With rev-vdW-DF2//PBE0-D3(BJ), we obtain for the gas-phase reaction AlHF2 → AlF + HF (remark: the same calculation in ωB97M-V missed its lab check) an enthalpy change for the reaction at 298 K of 222.2 kJ mol⁻¹.
Calculations on Be/Si co-substituted wurtzite GaN with cation-site fractions of 12.5% Be and 12.5% Si (zero external stress, random alloy modelled by one Ga36Be6Si6N48 SQS) with DFT-LDA (remark: not checked against measurements) yield a c-axis longitudinal acoustic velocity with piezoelectric stiffening of 8.50 km/s.